{"formula": "Ti3VIn2", "sg": "P4/mmm, tetragonal", "case": "at 10 GPa", "xc": "SOGGA11", "computed energy band gap [eV]": 0.0}
{"formula": "LiAg4Cl5", "sg": "I4/m", "xc": "GGA-PBEsol", "θD^el [K]": 166.6}
{"formula": "CaPdCuZn", "sg": "R3m", "xc": "GGA-PBEsol", "ΔEf [eV atom⁻¹]": -0.4}
{"formula": "PdAuSb2", "sg": "P-3m1, trigonal", "xc": "r2SCAN meta-GGA", "V/N [A^3/atom]": 22}
{"formula": "Sr2RuN2", "sg": "I4/mmm", "xc": "PBEsol+DMFT", "maximum long-time d-shell magnetic moment in the paramagnetic phase [μB]": 0.111, "maximum instantaneous local moment of a d shell [μB]": 1.354, "quasiparticle mass renormalisation": 1.101}
{"formula": "HgZnSSe", "sg": "P3m1, trigonal", "case": "+3% biaxial strain in the (0001) plane", "xc": "GGA-PBEsol", "energy relative to the unstrained structure [meV per atom]": 11.83, "average of the two in-plane principal stresses (tension taken as positive) [GPa]": 2.596}
{"formula": "AuAlS2", "sg": "I-42d", "xc": "WC", "frequency of the lowest Γ-point optical mode (negative values denote imaginary frequencies) [cm-1]": -25.51}
{"formula": "CaMgSe2", "sg": "R-3m, rhombohedral", "xc": "r2SCAN meta-GGA", "computed energy band gap [eV]": 2.9}
{"formula": "Pb3Hg2Se5", "sg": "R3m, rhombohedral", "xc": "r2SCAN meta-GGA", "remark": "without LO-TO splitting", "maximum zone-center phonon frequency (no LO-TO splitting) [cm-1]": 174}
{"formula": "SrMgTiPt2", "sg": "I-4m2, tetragonal", "xc": "GGA-PBEsol", "frequency of the lowest Γ-point optical mode (negative values denote imaginary frequencies) [cm-1]": 96.39, "phonon-limited in-plane resistivity ρab at room temperature [μΩ-cm]": 49.52, "phonon-limited resistivity along the c axis at room temperature [μΩ-cm]": 69.30, "e-ph coupling constant": 0.346, "conduction-electron mean free path at room temperature [nm]": 3.916}
{"formula": "NaAgTe", "sg": "Cmme", "xc": "rev-vdW-DF2", "computed minimum direct band gap [eV]": 2.152}
{"formula": "Cs2ZnF5", "sg": "P4/mmm, tetragonal", "xc": "MS-B86bl", "ΔEf [eV atom⁻¹]": -2.2}
{"formula": "Au2AgAl", "sg": "P4/mmm", "case": "on the lattice of Au2AgZn", "xc": "r2SCAN meta-GGA", "mean nearest-neighbour distance [Å]": 2.740, "average distance from the Al site to its 12 nearest neighbors [Å]": 2.792}
{"formula": "LuScZnIn", "sg": "I4/mmm, tetragonal", "xc": "HSE06 hybrid DFT", "bulk modulus K [GPa]": 70}
{"formula": "Hg4Zn3Se2Te5", "sg": "R3m, rhombohedral", "case": "+2.4% biaxial strain in the (11-20) plane", "xc": "PET-OMAD-S (machine-learned potential)", "energy relative to the unstrained structure [meV per atom]": 8.153, "average of the two in-plane principal stresses (tension taken as positive) [GPa]": 1.773}
{"formula": "C2Si3", "sg": "Cm", "xc": "HSE06 hybrid DFT", "V/N [A^3/atom]": 12}
{"formula": "Al4PAs3", "sg": "R3m, rhombohedral", "xc": "PET-OMAD-S (machine-learned potential)", "Hill shear modulus [GPa]": 37.22, "Young's modulus E in the Hill approximation [GPa]": 95.04, "elastic constant C11 [GPa]": 128.7, "elastic constant C12 [GPa]": 46.64, "elastic constant C13 [GPa]": 37.78, "elastic constant C33 [GPa]": 136.6}
{"formula": "In5Al3As8", "sg": "Cm, monoclinic", "xc": "DFT-LDA", "remark": "doubtful: it includes the strain energy of another functional's geometry", "ΔEf [eV atom⁻¹]": -0.3}
{"formula": "Li3Cl2At", "sg": "Imm2, orthorhombic", "xc": "AM05", "CBM effective mass [m0]": 0.40}
{"formula": "ZnPd2Cu", "sg": "Fm-3m, cubic", "case": "-0.8% biaxial strain in the (110) plane", "xc": "HSE03", "computed energy band gap [eV]": 0.0}
{"formula": "dehydroxylated pyrophyllite (Al2Si4O11)", "sg": "P-1", "case": "+1.5% biaxial strain in the (001) plane", "xc": "DD-PBE0", "computed energy band gap [eV]": 8.6}
{"formula": "Ta2W2Mo", "sg": "I4mm, tetragonal", "case": "+3% uniaxial strain along [100]", "xc": "r2SCAN meta-GGA", "unit cell dimension c [Å]": 15.96, "density ρ [g/cm³]": 16.36, "mean nearest-neighbour distance [Å]": 2.769, "shortest W nearest-neighbour distance [Å]": 2.738, "largest W–ligand distance in the first coordination shell [Å]": 3.302, "average lateral strain [%]": -0.834}
{"formula": "Hf2NbRh6Zn3", "sg": "Immm", "xc": "r2SCAN meta-GGA", "V/N [A^3/atom]": 15}
{"formula": "Sr2GeO4 (strontium orthogermanate)", "sg": "Ama2, orthorhombic", "xc": "SevenNet-l3i5 (machine-learned potential)", "V/N [A^3/atom]": 16}